First-principles data

amorphous solid Ti72Al18O10, rapidly cooled from the liquid state by PBEsol (remark: a learned potential made the glass) → smallest distance between two oxygen atoms 2.44 Å, shortest O–Al distance 2.02 Å, shortest O–Ti distance 1.89 Å, smallest distance between two aluminum atoms 2.44 Å, shortest Al–Ti distance 2.51 Å, smallest distance between two titanium atoms 2.44 Å